Simulation summary

Calculations on a neutral Mo vacancy defect (Vac_Mo) (site 1 of 2) in NbW3Mo2C3 (space group P3m1, trigonal) (36-atom supercell) with r²SCAN yield an average outward relaxation of the first-neighbor shell around the defect of -0.010 Å and a largest host-atom relaxation distance of 0.074 Å.
With r²SCAN, we obtain for a neutral Ru vacancy (site 1 of 3) in WMoRu5Co (space group Amm2) (32-atom cell) an average outward relaxation of the first-neighbor shell around the defect of -0.019 Å and a largest host-atom relaxation distance of 0.070 Å.
Calculations on a neutral Ga vacancy defect (Vac_Ga) (site 3 of 3) in Ir6CoGa5 (space group Immm, orthorhombic) (24-atom supercell) with PBEsol yield an average outward relaxation of the first-neighbor shell around the defect of -0.025 Å and a largest host-atom relaxation distance of 0.066 Å.
Calculations on a neutral P vacancy defect (Vac_P) (8-fold site) in CaRh4P3 (space group P4/mmm, tetragonal) (32-atom supercell) with r²SCAN yield an average outward relaxation of the first-neighbor shell around the defect of 0.021 Å and a largest host-atom relaxation distance of 0.085 Å.
Calculations on a neutral Sr vacancy in SrGe2O5 (space group P-1) (48-atom cell) with r²SCAN yield an average outward relaxation of the first-neighbor shell around the defect of 0.069 Å and a largest host-atom relaxation distance of 0.355 Å.
With HSE06, we obtain for neutral Fe on the Al site (Fe_Al) in FeAlF6 (space group P-31c, trigonal) (48-atom supercell) an average outward relaxation of the first-neighbor shell around the defect of 0.118 Å and a largest host-atom relaxation distance of 0.140 Å.
Calculations on a neutral Co vacancy defect (Vac_Co) (8-fold site) in MnCo4Ga3 (space group R-3m, rhombohedral) (32-atom supercell) with r²SCAN yield an average outward relaxation of the first-neighbor shell around the defect of -0.057 Å and a largest host-atom relaxation distance of 0.074 Å.
With r²SCAN, we obtain for neutral Zn on the P site (Zn_P) (5-fold site) in Ca2Ir4ZnP3 (space group P-4m2, tetragonal) (30-atom supercell) an average outward relaxation of the first-neighbor shell around the defect of 0.138 Å and a largest host-atom relaxation distance of 0.406 Å.
Calculations on neutral Hf on the Zr site (Hf_Zr) in HfZrAu2 (space group P4mm, tetragonal) (32-atom supercell) with r²SCAN yield an average outward relaxation of the first-neighbor shell around the defect of -0.008 Å and a largest host-atom relaxation distance of 0.014 Å.
With r²SCAN, we obtain for a neutral N vacancy defect (Vac_N) in Mo2CrPtN (space group P4/mmm, tetragonal) (30-atom supercell) (remark: doubtful) an average outward relaxation of the first-neighbor shell around the defect of -0.129 Å and a largest host-atom relaxation distance of 0.219 Å.
With r²SCAN, we obtain for neutral Al on the Pt site (Al_Pt) (site 1 of 2) in Pt3Cu2Al10 (space group C2/m, monoclinic) (45-atom supercell) an average outward relaxation of the first-neighbor shell around the defect of 0.088 Å and a largest host-atom relaxation distance of 0.100 Å.
With r²SCAN, we obtain for a neutral Ni vacancy defect (Vac_Ni) in Mg3NiO4 (space group Cmmm, orthorhombic) (32-atom supercell) an average outward relaxation of the first-neighbor shell around the defect of 0.125 Å and a largest host-atom relaxation distance of 0.157 Å.
With r²SCAN+D3(BJ), we obtain for a neutral Ca vacancy defect (Vac_Ca) in Ca2PbI6 (space group P-31m, trigonal) (27-atom supercell) an average outward relaxation of the first-neighbor shell around the defect of 0.078 Å and a largest host-atom relaxation distance of 0.181 Å.
Calculations on a neutral Cs vacancy defect (Vac_Cs) in Cs2AgPbCl6 (space group I4/mmm, tetragonal) (40-atom supercell) with r²SCAN yield an average outward relaxation of the first-neighbor shell around the defect of 0.089 Å and a largest host-atom relaxation distance of 0.096 Å.
With r²SCAN, we obtain for a neutral Hf-on-Ir antisite in Sc2HfIr2 (space group P-3m1) (45-atom cell) an average outward relaxation of the first-neighbor shell around the defect of 0.063 Å and a largest host-atom relaxation distance of 0.212 Å.
With HSE06, we obtain for a neutral O vacancy defect (Vac_O) in LiScC2O6 (space group R-3, rhombohedral) (30-atom supercell) an average outward relaxation of the first-neighbor shell around the defect of -0.294 Å and a largest host-atom relaxation distance of 0.497 Å.
With r²SCAN+rVV10, we obtain for a neutral Mo vacancy (site 2 of 2) in TiMo2Se2Te4 (space group P3m1) (36-atom cell) an average outward relaxation of the first-neighbor shell around the defect of -0.061 Å and a largest host-atom relaxation distance of 0.101 Å.
Calculations on neutral Ga on the P site (Ga_P) (next to 2 Al and 2 Ga) in Ga3AlP3As (space group Pm, monoclinic) (32-atom supercell) with r²SCAN yield an average outward relaxation of the first-neighbor shell around the defect of 0.081 Å and a largest host-atom relaxation distance of 0.214 Å.
Calculations on a neutral Co-on-Nb antisite in Nb4CoAs (space group P4/mcc) (24-atom cell) with r²SCAN yield an average outward relaxation of the first-neighbor shell around the defect of -0.067 Å and a largest host-atom relaxation distance of 0.152 Å.
With r²SCAN+D3(BJ), we obtain for neutral Te on the Ti site (Te_Ti) (9-fold site) in Ti3Te2 (space group I4/mmm, tetragonal) (45-atom supercell) an average outward relaxation of the first-neighbor shell around the defect of 0.162 Å and a largest host-atom relaxation distance of 0.390 Å.
With r²SCAN, we obtain for a neutral Ir vacancy in LaIrIn4 (space group Pmma) (24-atom cell) an average outward relaxation of the first-neighbor shell around the defect of -0.059 Å and a largest host-atom relaxation distance of 0.345 Å.
Calculations on a neutral Pt vacancy defect (Vac_Pt) (4-fold site) in La2MnPt3As4 (space group P-4m2, tetragonal) (30-atom supercell) with PBEsol (remark: not the ground state) yield an average outward relaxation of the first-neighbor shell around the defect of -0.086 Å and a largest host-atom relaxation distance of 0.087 Å.
Calculations on neutral Cu on the Pd site (Cu_Pd) in PdCu2 (space group I4/mmm, tetragonal) (27-atom supercell) with r²SCAN yield an average outward relaxation of the first-neighbor shell around the defect of -0.020 Å and a largest host-atom relaxation distance of 0.066 Å.
Calculations on a neutral N vacancy defect (Vac_N) (next to 2 Sc and 4 Y) in Y2Sc3InN6 (space group P2/m, monoclinic) (24-atom supercell) with r²SCAN yield an average outward relaxation of the first-neighbor shell around the defect of 0.057 Å and a largest host-atom relaxation distance of 0.119 Å.